compound & symmetry & case & method & remark & result \\
\hline
Cu3Sn & - & (111) film, about 9 Å thick, with Al for the outermost Sn & HSE06 hybrid DFT & doubtful: this k-mesh is coarse for a metal & work function Φ 4.62 eV \\
Sc$_{2}$Te$_{3}$ (100) surface & Fddd, orthorhombic & 6.1 Å thick & HSEsol & - & IP 5.14 eV \\
LuNbO$_{4}$ & C2/m, monoclinic & - & vdW-DF-cx & - & theoretical electronic band gap 3.31 eV \\
Co2AgAl3 & P4/mmm & - & SevenNet-l3i5 (machine-learned potential) & - & formation enthalpy -0.48 eV/atom \\
Sc$_{2}$Fe$_{4}$SiGeC$_{2}$ & Amm2, orthorhombic & - & DFT (PBEsol) & - & volume 12.1 Å³ per atom \\
ordered In$_{0.25}$Ga$_{0.75}$P & Pm-3m, cubic & - & PET-MAD-S 1.6 (machine-learned potential) & - & formation enthalpy 0.00 eV/atom \\
Ta$_{2}$Ru (101) surface & P4/mmm, tetragonal & 12.1 Å thick & r2SCAN meta-GGA & - & work function Φ 4.23 eV \\
SrCaNI (11-20) surface & R-3m, rhombohedral & 3.9 Å thick & HSE06 hybrid DFT & - & surface energy per unit area 0.32 J/m² \\
hexagonal AuCl$_2$K(11$\bar{2}$0) surface & No. 194 & 12.4 Å film & WC & - & IP 5.61 eV \\
NbWSi$_{2}$C$_{4}$ & P3m1, trigonal & neutral vacant Si site (Va$_\text{Si}$) (site 1 of 2), 32 atoms per supercell, pure elements as reference & vdW-DF-C09 & doubtful: it includes the strain energy of another functional's geometry & formation energy E$_{f}$ 6.11 eV \\
K$_{2}$AuSb & Cmcm, orthorhombic & neutral vacant Sb site (Va$_\text{Sb}$), calculated in a cell of 32 atoms & DD-r2SCANH & - & net magnetic moment of the simulation cell (spin only) 1 μB; largest atomic spin magnetic moment 0.036 μB \\
WO$_{3}$ & P-42$_{1}$m, tetragonal & substitutional Ge on the W site (Ge$_\text{W}$), 1-in-8 replacement & TASK & - & net magnetic moment of the simulation cell (spin only) 2 μB; largest atomic spin magnetic moment 0.830 μB \\
In$_{3}$GaAl$_{2}$Sb$_{6}$ & P2, monoclinic & neutral vacant In site (Va$_\text{In}$) (site 1 of 2), 24 atoms per supercell, pure elements as reference & DFT (PBEsol) & - & formation energy E$_{f}$ 2.25 eV \\
Ti$_{5}$TaCo$_{4}$ (110) surface & P4/mmm, tetragonal & 6.3 Å thick & r2SCAN meta-GGA & doubtful & surface energy per unit area 2.29 J/m² \\
Ca$_{2}$Cu$_{2}$Ga (100) surface & Immm, orthorhombic & 6.3 Å thick & DFT (PBEsol) & doubtful & DOS within ~0.2 eV of E$_{F}$ 0.610 states/eV per atom \\
TiTaNbIr (110) surface & F-43m, cubic & 6.7 Å thick & DFT-LDA & - & DOS within ~0.2 eV of E$_{F}$ 1.204 states/eV per atom \\
NiRhF6 & R-3 & neutral F interstitial, 32-atom cell & OFR2 & - & net magnetic moment of the simulation cell (spin only) 11 μB; largest atomic spin magnetic moment 1.733 μB \\
CaO$_{3}$ (100) surface & Aea2, orthorhombic & 11.3 Å thick & r2SCAN meta-GGA & - & IP 4.95 eV \\
TaMoSi$_{2}$C$_{4}$ & P3m1, trigonal & substitutional Sc on the Mo site (Sc$_\text{Mo}$), 1-in-4 replacement & HSE06 hybrid DFT & - & energy of substitution -1.54 eV \\
FePt$_{4}$ (110) surface & I4/m, tetragonal & 8.7 Å thick & r2SCAN meta-GGA & - & average nearest-neighbor distance 2.626 Å; slab thickness between the outermost nuclei 7.409 Å; minimum atomic pair distance r$_{min}$ 2.587 Å \\
Zr$_{2}$InN (11-20) surface & R-3m, rhombohedral & 6.5 Å thick & HSE06 hybrid DFT & - & DOS within ~0.2 eV of E$_{F}$ 0.433 states/eV per atom \\
Sr$_{2}$Pt$_{4}$Al$_{3}$Si & C222, orthorhombic & neutral vacant Pt site (Va$_\text{Pt}$) (site 3 of 3), 30 atoms per supercell, pure elements as reference & DFT (PBEsol) & - & formation energy E$_{f}$ 3.05 eV \\
AgInTe$_{2}$ & I-42d, tetragonal & substitutional Be on the In site (Be$_\text{In}$), 1-in-8 replacement & r2SCAN meta-GGA & - & a-axis lattice constant 6.470 Å; lattice constant c 12.63 Å; mean distance between the dopant and its 4 nearest neighbours 2.488 Å; atomic volume change ΔΩ/Ω$_{0}$ -3.271 % \\
In4GaAs5 & Cm & neutral In-on-As antisite (site 3 of 5), 30-atom cell, from the pure elements & DFT (PBEsol) & doubtful & formation energy E$_{f}$ 2.01 eV \\